DFT results

Crystal  Symmetry  Case  Theory  Result
Cd6S2Se3Te  Pm  -1.6% uniaxial strain along [001]  r²SCAN  longest distance from Te to its first shell of neighbours 2.792 Å; mean transverse strain 0.503 %
GaPtTiLi  F-43m, cubic  -  r²SCAN  lattice constant a 6.095 Å; density 9.374 g/cm³; mean distance to the nearest neighbour 2.639 Å
MgSnSi2O7  C2  on the lattice of MgTiSi2O7  HSE06+BSE  reflectance at 589 nm 8.257 %; refractive index at 589 nm 1.806
SrHOF  P6₃mc, hexagonal  -  PBEsol  mean electron mass 0.48 electron masses